Relaxed structures from a DFT study of interstitial Co at the perfect screw dislocation in Ge (Fd-3m)

They can include metastable forms and reference structures, such as a clean host or a free molecule. Learned potentials proposed many of the starting structures, and made any amorphous part.

The defect in the dipole's cell (CoGe576, charge +1, net moment 1.4 μB), relaxed in r2SCAN:
577
Lattice="21.2816 -19.7002 2.0054 20.7081 19.7002 -2.014 0 0 16.0607" pbc="T T T"
Ge 30.175 10.253 -1.014
Ge 27.839 9.484 -0.782
Ge 13.865 6.903 -0.654
Ge 13.87 9.361 -0.719
Ge 25.524 6.191 -0.565
Ge 16.186 10.207 -0.582
Ge 23.174 10.286 -0.573
Ge 25.486 13.592 -0.615
Ge 18.552 6.14 -0.487
Ge 20.866 6.984 -0.48
Ge 20.856 9.445 -0.526
Ge 16.184 12.669 -0.548
Ge 23.166 12.749 -0.521
Ge 18.498 13.509 -0.476
Ge 18.587 3.681 -0.337
Ge 18.474 15.969 -0.339
Ge 20.78 16.823 -0.319
Ge 20.719 19.28 -0.061
Ge 16.445 0.38 -0.025
Ge 40.813 0.405 -0.004
Ge 14.188 -0.474 0.053
Ge 5.838 0.473 0.082
Ge 25.77 -3.64 0.433
Ge 14.114 -2.938 0.378
Ge 5.715 2.921 0.373
Ge 36.071 3.625 0.378
Ge 33.751 2.764 0.469
Ge 28.096 -2.792 0.604
Ge 8.047 3.671 0.631
Ge 11.826 -6.295 0.745
Ge 11.834 -3.874 0.668
Ge 8.045 6.15 0.738
Ge 30.46 -6.97 0.892
Ge 31.364 6.965 0.852
Ge 31.361 9.429 0.94
Ge 30.462 -9.438 0.965
Ge 10.359 9.417 1.021
Ge 9.471 -6.986 1.077
Ge 10.359 6.95 1.098
Ge 32.774 -6.165 1.238
Ge 29.11 3.838 1.155
Ge 29.005 6.27 1.192
Ge 12.695 10.192 1.242
Ge 32.766 -3.682 1.346
Ge 26.674 10.292 1.274
Ge 26.673 12.761 1.339
Ge 7.064 -2.773 1.434
Ge 12.752 2.798 1.407
Ge 15.049 6.106 1.401
Ge 17.36 9.403 1.441
Ge 24.349 9.472 1.416
Ge 15.009 13.485 1.447
Ge 22.04 6.17 1.535
Ge 17.368 6.942 1.493
Ge 24.357 7.009 1.452
Ge 19.676 10.244 1.48
Ge 19.667 12.704 1.525
Ge 21.98 13.547 1.511
Ge 4.749 -3.639 1.556
Ge 35.1 -2.934 1.587
Co 28.765 1.501 1.601
Ge 26.736 2.908 1.583
Ge 15.07 3.644 1.554
Ge 10.753 -0.567 1.677
Ge 19.762 2.859 1.705
Ge 22.07 3.709 1.679
Ge 21.95 16.005 1.657
Ge 34.975 -0.484 1.865
Ge 17.539 -0.452 2.043
Ge 24.4 -0.394 2.017
Ge 2.291 0.441 1.982
Ge 12.969 0.37 1.968
Ge 19.84 0.404 1.994
Ge 37.297 0.375 1.976
Ge 6.975 -0.339 2.112
Ge 26.712 0.349 2.06
Ge 20.043 -16.839 2.267
Ge 22.347 -15.983 2.292
Ge 22.244 -3.696 2.319
Ge 17.595 -2.91 2.287
Ge 37.253 2.824 2.338
Ge 22.322 -13.524 2.433
Ge 19.956 -6.998 2.446
Ge 15.286 -3.753 2.387
Ge 24.556 -2.85 2.379
Ge 4.544 3.741 2.386
Ge 17.656 -12.765 2.471
Ge 24.636 -12.684 2.513
Ge 17.648 -10.302 2.527
Ge 19.966 -9.46 2.488
Ge 15.301 -6.212 2.525
Ge 22.272 -6.157 2.463
Ge 15.334 -13.605 2.555
Ge 24.634 -10.223 2.552
Ge 26.954 -6.92 2.64
Ge 10.623 -2.893 2.614
Ge 32.533 3.608 2.618
Ge 12.988 -9.497 2.728
Ge 26.951 -9.38 2.696
Ge 12.987 -7.045 2.739
Ge 29.293 -6.126 2.839
Ge 29.302 -3.649 2.752
Ge 9.201 3.008 2.765
Ge 32.531 6.087 2.786
Ge 9.103 0.598 3.048
Ge 30.176 10.262 3.005
Ge 33.978 -7.054 3.242
Ge 8.298 -6.13 3.156
Ge 30.177 2.986 3.23
Ge 11.548 6.113 3.176
Ge 8.313 -3.655 3.279
Ge 29.962 0.532 3.297
Ge 11.552 3.642 3.319
Ge 27.842 7.004 3.271
Ge 13.863 9.396 3.301
Ge 27.846 9.471 3.252
Ge 31.618 -2.907 3.391
Ge 13.871 6.93 3.366
Ge 16.187 10.214 3.432
Ge 23.17 10.277 3.438
Ge 25.481 13.58 3.385
Ge 18.544 6.132 3.525
Ge 25.521 6.189 3.454
Ge 20.859 6.976 3.531
Ge 20.851 9.437 3.485
Ge 16.179 12.674 3.465
Ge 23.163 12.739 3.489
Ge 18.493 13.517 3.54
Ge 36.276 -3.755 3.59
Ge 3.544 -2.835 3.623
Ge 16.262 2.818 3.621
Ge 25.561 3.725 3.589
Ge 38.585 -2.911 3.689
Ge 23.244 2.894 3.706
Ge 18.574 3.67 3.672
Ge 18.47 15.977 3.678
Ge 20.775 16.827 3.699
Ge 38.533 -0.452 3.927
Ge 3.381 -0.391 3.978
Ge 21.005 -0.422 4.029
Ge 16.306 0.371 3.996
Ge 23.29 0.44 4.01
Ge 33.961 0.38 4.003
Ge 40.834 0.402 3.981
Ge 20.699 19.282 3.978
Ge 13.987 -0.489 4.102
Ge 27.899 -0.474 4.128
Ge 5.638 0.46 4.061
Ge 23.522 -16.806 4.273
Ge 18.859 -16.03 4.307
Ge 18.763 -3.732 4.311
Ge 21.07 -2.879 4.292
Ge 18.788 -6.192 4.447
Ge 14.11 -2.938 4.392
Ge 31.778 -0.605 4.379
Ge 5.714 2.923 4.389
Ge 36.066 3.643 4.41
Ge 18.831 -13.569 4.457
Ge 25.807 -13.502 4.524
Ge 21.146 -12.726 4.451
Ge 21.136 -10.266 4.498
Ge 23.453 -9.43 4.545
Ge 16.472 -7.032 4.52
Ge 23.441 -6.971 4.498
Ge 25.73 -3.681 4.461
Ge 33.744 2.806 4.544
Ge 14.156 -12.8 4.613
Ge 16.475 -9.495 4.551
Ge 25.757 -6.139 4.606
Ge 11.777 -3.688 4.644
Ge 28.128 -12.688 4.701
Ge 14.158 -10.34 4.686
Ge 28.128 -10.231 4.72
Ge 11.78 -6.168 4.746
Ge 28.055 -2.887 4.66
Ge 7.992 3.859 4.686
Ge 8.001 6.279 4.769
Ge 30.466 -6.993 4.913
Ge 31.349 6.945 4.866
Ge 31.353 9.414 4.95
Ge 30.458 -9.453 4.978
Ge 10.365 9.424 5.039
Ge 9.464 -6.969 5.103
Ge 10.356 6.964 5.107
Ge 32.823 -6.31 5.242
Ge 29.026 6.169 5.245
Ge 32.835 -3.892 5.329
Ge 29.017 3.697 5.333
Ge 12.695 10.201 5.289
Ge 26.659 10.311 5.282
Ge 7.073 -2.815 5.414
Ge 15.047 6.09 5.413
Ge 24.343 9.471 5.43
Ge 26.656 12.769 5.354
Ge 12.762 2.76 5.454
Ge 22.03 6.172 5.549
Ge 17.366 6.937 5.509
Ge 24.345 7.008 5.466
Ge 17.36 9.4 5.454
Ge 19.678 10.243 5.492
Ge 19.671 12.705 5.535
Ge 15.016 13.482 5.471
Ge 21.987 13.551 5.522
Ge 4.755 -3.659 5.556
Ge 35.11 -2.94 5.604
Ge 26.702 2.904 5.619
Ge 15.078 3.622 5.573
Ge 9.07 0.551 5.689
Ge 19.753 2.859 5.714
Ge 22.06 3.713 5.689
Ge 21.96 16.012 5.667
Ge 35.183 -0.474 5.916
Ge 17.534 -0.457 6.006
Ge 6.855 -0.387 5.976
Ge 2.289 0.438 6.047
Ge 19.817 0.402 5.98
Ge 37.443 0.374 5.997
Ge 26.73 0.462 6.022
Ge 24.443 -0.401 6.059
Ge 12.85 0.325 6.13
Ge 20.045 -16.844 6.275
Ge 22.35 -15.995 6.302
Ge 22.236 -3.696 6.341
Ge 17.585 -2.912 6.292
Ge 37.277 2.819 6.345
Ge 22.325 -13.535 6.446
Ge 15.28 -3.761 6.405
Ge 24.546 -2.851 6.403
Ge 4.543 3.74 6.398
Ge 17.656 -12.758 6.489
Ge 24.64 -12.696 6.529
Ge 17.648 -10.297 6.545
Ge 19.965 -9.458 6.506
Ge 19.954 -6.998 6.467
Ge 15.298 -6.22 6.532
Ge 22.269 -6.156 6.481
Ge 15.337 -13.597 6.585
Ge 24.63 -10.239 6.568
Ge 9.201 2.874 6.633
Ge 12.976 -9.5 6.713
Ge 26.956 -9.429 6.708
Ge 12.976 -7.038 6.702
Ge 26.947 -6.967 6.651
Ge 32.504 3.632 6.68
Ge 29.282 -3.723 6.753
Ge 10.625 -3.021 6.776
Ge 32.521 6.109 6.812
Ge 29.279 -6.178 6.865
Ge 31.737 -0.65 6.993
Ge 30.17 10.254 7.015
Ge 10.722 -0.612 7.063
Ge 8.276 -6.126 7.18
Ge 11.528 6.106 7.184
Ge 27.822 7.048 7.244
Ge 27.831 9.495 7.249
Ge 33.98 -7.045 7.311
Ge 8.273 -3.656 7.327
Ge 31.631 -3.059 7.263
Ge 30.192 2.865 7.337
Ge 11.511 3.633 7.302
Ge 13.872 9.357 7.313
Ge 13.866 6.899 7.377
Ge 16.187 10.205 7.448
Ge 25.484 13.597 7.408
Ge 18.55 6.14 7.542
Ge 25.515 6.199 7.465
Ge 20.863 6.985 7.548
Ge 20.854 9.446 7.502
Ge 23.172 10.288 7.453
Ge 16.187 12.666 7.482
Ge 23.165 12.751 7.507
Ge 36.283 -3.76 7.603
Ge 3.564 -2.836 7.627
Ge 16.279 2.826 7.646
Ge 25.526 3.74 7.613
Ge 18.501 13.508 7.554
Ge 38.587 -2.911 7.715
Ge 23.219 2.893 7.721
Ge 18.584 3.681 7.69
Ge 18.479 15.967 7.691
Ge 20.784 16.823 7.711
Ge 33.862 0.315 7.881
Ge 38.543 -0.457 7.99
Ge 3.52 -0.389 8
Ge 20.95 -0.423 8.036
Ge 16.442 0.38 8.002
Ge 23.238 0.436 7.999
Ge 40.821 0.405 8.021
Ge 20.723 19.279 7.967
Ge 14.186 -0.474 8.08
Ge 27.841 -0.4 8.086
Ge 5.838 0.473 8.111
Ge 23.518 -16.804 8.296
Ge 18.873 -16.022 8.318
Ge 18.749 -3.728 8.325
Ge 21.053 -2.879 8.307
Ge 30.063 0.545 8.315
Ge 14.113 -2.938 8.407
Ge 5.715 2.921 8.403
Ge 36.076 3.623 8.412
Ge 18.84 -13.564 8.468
Ge 25.81 -13.503 8.548
Ge 21.153 -12.721 8.461
Ge 21.142 -10.262 8.511
Ge 16.461 -7.031 8.538
Ge 23.449 -6.963 8.512
Ge 18.776 -6.189 8.463
Ge 25.745 -3.671 8.468
Ge 33.76 2.757 8.525
Ge 14.146 -12.778 8.633
Ge 16.47 -9.492 8.568
Ge 23.459 -9.423 8.558
Ge 25.769 -6.132 8.613
Ge 28.065 -2.831 8.63
Ge 14.143 -10.309 8.7
Ge 11.834 -3.875 8.697
Ge 8.047 3.669 8.662
Ge 28.123 -12.67 8.77
Ge 28.127 -10.218 8.769
Ge 11.825 -6.295 8.774
Ge 8.046 6.148 8.77
Ge 30.47 -6.996 8.934
Ge 31.349 6.974 8.888
Ge 30.466 -9.457 9.003
Ge 31.356 9.436 8.969
Ge 9.47 -6.985 9.106
Ge 10.362 6.944 9.133
Ge 10.363 9.409 9.058
Ge 28.994 6.282 9.223
Ge 32.787 -6.193 9.274
Ge 28.986 3.858 9.277
Ge 12.699 10.184 9.278
Ge 26.665 10.315 9.298
Ge 32.791 -3.72 9.378
Ge 12.753 2.798 9.439
Ge 15.05 6.105 9.433
Ge 24.345 9.48 9.445
Ge 26.668 12.777 9.365
Ge 7.063 -2.772 9.463
Ge 17.369 6.942 9.525
Ge 24.347 7.019 9.48
Ge 17.361 9.403 9.473
Ge 19.677 10.244 9.511
Ge 15.015 13.479 9.479
Ge 21.981 13.546 9.542
Ge 4.747 -3.636 9.582
Ge 35.116 -2.944 9.618
Ge 26.709 2.92 9.616
Ge 15.071 3.644 9.586
Ge 22.033 6.175 9.565
Ge 19.667 12.704 9.557
Ge 10.754 -0.566 9.705
Ge 19.753 2.86 9.736
Ge 22.057 3.715 9.71
Ge 21.95 16.005 9.689
Ge 35.019 -0.492 9.892
Ge 24.373 -0.396 10.046
Ge 2.295 0.441 10.011
Ge 12.971 0.37 9.998
Ge 19.814 0.405 10.03
Ge 37.329 0.374 10.001
Ge 26.634 0.458 9.992
Ge 17.521 -0.453 10.077
Ge 6.974 -0.339 10.142
Ge 20.05 -16.839 10.291
Ge 22.352 -15.982 10.319
Ge 22.233 -3.698 10.349
Ge 17.589 -2.911 10.319
Ge 15.283 -3.754 10.418
Ge 24.538 -2.843 10.402
Ge 37.281 2.825 10.357
Ge 4.545 3.742 10.416
Ge 22.324 -13.524 10.462
Ge 17.657 -12.765 10.5
Ge 24.637 -12.684 10.543
Ge 19.965 -9.46 10.518
Ge 19.954 -7 10.477
Ge 22.268 -6.157 10.492
Ge 15.337 -13.607 10.587
Ge 17.648 -10.302 10.558
Ge 24.635 -10.223 10.582
Ge 15.298 -6.212 10.556
Ge 10.624 -2.891 10.643
Ge 26.952 -9.381 10.728
Ge 26.957 -6.923 10.668
Ge 32.558 3.65 10.653
Ge 12.984 -9.496 10.759
Ge 12.985 -7.045 10.769
Ge 29.313 -3.655 10.756
Ge 9.201 3.007 10.796
Ge 32.55 6.119 10.812
Ge 29.296 -6.129 10.867
Ge 30.102 0.602 10.963
Ge 30.174 10.275 11.034
Ge 9.103 0.597 11.079
Ge 8.297 -6.125 11.185
Ge 30.203 3.019 11.19
Ge 11.55 6.11 11.21
Ge 33.986 -7.064 11.28
Ge 8.314 -3.652 11.308
Ge 27.829 7.06 11.274
Ge 13.865 9.394 11.338
Ge 27.835 9.51 11.276
Ge 31.634 -2.904 11.388
Ge 11.553 3.64 11.352
Ge 13.872 6.929 11.401
Ge 25.48 13.583 11.419
Ge 25.519 6.211 11.48
Ge 20.851 9.439 11.517
Ge 16.189 10.213 11.466
Ge 23.169 10.279 11.471
Ge 16.181 12.673 11.5
Ge 23.163 12.741 11.522
Ge 36.285 -3.762 11.623
Ge 25.534 3.752 11.612
Ge 18.543 6.133 11.558
Ge 20.858 6.979 11.563
Ge 18.495 13.516 11.573
Ge 38.591 -2.913 11.721
Ge 3.544 -2.836 11.654
Ge 16.262 2.819 11.654
Ge 23.23 2.9 11.736
Ge 18.573 3.672 11.707
Ge 18.47 15.977 11.713
Ge 20.775 16.827 11.732
Ge 27.979 -0.332 11.937
Ge 38.55 -0.454 11.958
Ge 3.38 -0.391 12.01
Ge 16.303 0.372 12.033
Ge 23.266 0.445 12.027
Ge 34.003 0.375 12.009
Ge 40.846 0.403 12.012
Ge 20.698 19.282 12.014
Ge 13.985 -0.488 12.136
Ge 20.99 -0.419 12.058
Ge 5.637 0.46 12.092
Ge 23.524 -16.806 12.302
Ge 18.879 -16.024 12.331
Ge 18.763 -3.728 12.343
Ge 21.068 -2.874 12.324
Ge 31.792 -0.574 12.281
Ge 14.111 -2.936 12.423
Ge 5.713 2.923 12.42
Ge 36.109 3.655 12.422
Ge 18.841 -13.563 12.485
Ge 21.155 -12.717 12.48
Ge 21.145 -10.255 12.528
Ge 23.456 -6.95 12.525
Ge 18.79 -6.187 12.478
Ge 25.748 -3.636 12.473
Ge 33.806 2.809 12.533
Ge 25.809 -13.501 12.554
Ge 14.171 -12.782 12.642
Ge 16.482 -9.486 12.581
Ge 23.463 -9.414 12.574
Ge 16.476 -7.026 12.551
Ge 25.776 -6.106 12.629
Ge 28.065 -2.772 12.604
Ge 28.129 -12.686 12.732
Ge 14.166 -10.326 12.716
Ge 11.777 -3.684 12.674
Ge 7.992 3.86 12.717
Ge 28.13 -10.228 12.751
Ge 11.781 -6.162 12.775
Ge 8.001 6.28 12.799
Ge 30.467 -6.986 12.942
Ge 31.365 6.969 12.888
Ge 30.459 -9.448 13.009
Ge 31.359 9.431 12.976
Ge 9.465 -6.961 13.132
Ge 10.355 6.968 13.138
Ge 10.363 9.429 13.069
Ge 29.029 6.221 13.218
Ge 32.822 -6.298 13.268
Ge 32.829 -3.877 13.348
Ge 29.014 3.772 13.252
Ge 12.692 10.211 13.32
Ge 26.658 10.317 13.319
Ge 7.074 -2.815 13.445
Ge 15.048 6.09 13.447
Ge 26.656 12.773 13.39
Ge 12.763 2.759 13.487
Ge 17.367 6.937 13.542
Ge 24.348 7.011 13.499
Ge 17.361 9.4 13.488
Ge 24.343 9.473 13.464
Ge 19.679 10.243 13.526
Ge 15.012 13.486 13.503
Ge 4.754 -3.657 13.589
Ge 35.11 -2.94 13.628
Ge 26.72 2.935 13.614
Ge 15.078 3.622 13.607
Ge 22.032 6.176 13.579
Ge 19.671 12.705 13.568
Ge 21.988 13.551 13.555
Ge 9.07 0.551 13.72
Ge 19.756 2.861 13.749
Ge 22.061 3.717 13.723
Ge 21.96 16.012 13.7
Ge 35.201 -0.475 13.935
Ge 26.8 0.489 13.939
Ge 17.54 -0.453 14.043
Ge 6.855 -0.387 14.007
Ge 24.492 -0.379 14.031
Ge 19.825 0.405 14.018
Ge 37.456 0.378 14.023
Ge 2.289 0.438 14.081
Ge 12.849 0.325 14.165
Ge 20.052 -16.842 14.306
Ge 22.356 -15.992 14.333
Ge 17.588 -2.908 14.324
Ge 15.283 -3.756 14.436
Ge 22.253 -3.682 14.367
Ge 24.565 -2.825 14.424
Ge 37.285 2.823 14.374
Ge 4.542 3.741 14.429
Ge 22.329 -13.531 14.477
Ge 17.669 -12.747 14.517
Ge 19.974 -9.448 14.535
Ge 19.965 -6.987 14.496
Ge 22.281 -6.143 14.509
Ge 15.354 -13.585 14.61
Ge 24.643 -12.689 14.559
Ge 17.658 -10.287 14.574
Ge 24.635 -10.229 14.597
Ge 15.302 -6.213 14.562
Ge 32.6 3.68 14.629
Ge 12.983 -9.487 14.741
Ge 26.959 -9.415 14.736
Ge 12.98 -7.028 14.732
Ge 26.952 -6.948 14.676
Ge 29.263 -3.66 14.74
Ge 9.2 2.875 14.663
Ge 10.626 -3.02 14.808
Ge 32.556 6.141 14.825
Ge 29.274 -6.133 14.875
Ge 31.767 -0.629 14.893
Ge 10.721 -0.611 15.097
Ge 8.277 -6.125 15.212
Ge 30.284 2.985 15.152
Ge 11.527 6.108 15.214
Ge 33.973 -7.031 15.341
Ge 31.612 -3.024 15.268
Ge 11.51 3.635 15.332
Ge 27.833 7.03 15.261
Ge 8.274 -3.655 15.358
Ge 36.274 -3.755 15.635
Ge 25.559 3.728 15.634
Ge 38.579 -2.909 15.747
Ge 3.565 -2.838 15.661
Ge 16.281 2.826 15.679
Ge 23.24 2.901 15.747
Ge 33.862 0.331 15.879
Ge 38.531 -0.454 16.029
Ge 3.52 -0.389 16.033
Ge 27.863 -0.363 16.043
Ge 23.3 0.446 16.003
Ge 30.082 0.69 15.974
Ge 20.996 -0.416 16.061
Ge 23.517 -16.804 16.329
Ge 18.879 -16.018 16.349
Ge 21.07 -2.872 16.336
Ge 18.762 -3.719 16.354
Ge 18.844 -13.56 16.499
Ge 21.157 -12.716 16.492
Ge 21.148 -10.255 16.542
Ge 23.459 -6.95 16.541
Ge 18.786 -6.18 16.492
Ge 25.81 -13.5 16.579
Ge 16.483 -9.477 16.596
Ge 23.465 -9.413 16.588
Ge 16.471 -7.019 16.567
Ge 25.781 -6.11 16.641
Ge 14.17 -12.75 16.656
Ge 14.158 -10.288 16.727
Ge 28.123 -12.665 16.798
Ge 28.126 -10.211 16.796
